{"formula": "W5Ta", "sg": "P4/mmm", "xc": "r2SCAN", "crystal density [g/cm3]": 18.73, "average nearest-neighbor distance ⟨d_NN⟩ [Å]": 2.754, "a-axis lattice constant [Å]": 3.187, "c-axis lattice parameter [Å]": 9.605, "mean distance between the tantalum site and the 8 closest atoms [Å]": 2.792}
{"formula": "HfSTe", "sg": "P21/m", "xc": "optB88-vdW", "remark": "doubtful: it includes the strain energy of another functional's geometry", "ΔE relative to R-3m [meV/atom]": -9.50}
{"formula": "Co6Cu2FeNi", "sg": "Amm2", "xc": "PBEsol", "crystal density [g/cm3]": 9.289, "average nearest-neighbor distance ⟨d_NN⟩ [Å]": 2.444, "a-axis lattice constant [Å]": 4.011, "unit-cell edge length b [Å]": 2.461, "c-axis lattice parameter [Å]": 21.56, "mean distance between the copper site and the 12 closest atoms [Å]": 2.497}
{"formula": "diyttrium triselenide", "sg": "P-3m1", "xc": "LDA+SOC", "cell volume per atom [A^3/atom]": 25.0}